DFT results

1. alpha-Al2O3 (R-3c, #167), Ag_Al center: DD-RSH-CAM distance from the Ag atom to its nearest neighbour, O (charge -1) 2.01 Å, displacement of the Ag atom from the lattice site (charge -1) 0.16 Å, distance from the Ag atom to its nearest neighbour, O (charge -2) 2.07 Å, displacement of the Ag atom from the lattice site (charge -2) 0.50 Å